Calculated properties

* thermal ALD of Cu on Cu(111) from [Cu(Me-amd)]2, then (CH3)2NNH2, doses: 10 Pa for 2 s then 100 Pa for 10 s, with 5 s purges, Me-amd: N,N'-dimethylacetamidinate: a mean-field microkinetic model on rev-vdW-DF2 (worse than guessing on published processes) (remark: this model missed its lab check; the precursor already loosens a ligand as it lands; the model has no sink for the precursor's carbon, so any that stays limits growth; unlimited, CVD-like growth from an endless supply of gas) net Cu growth per cycle at 200 °C 36 atoms/nm², net Cu growth per cycle at 300 °C 15000 atoms/nm²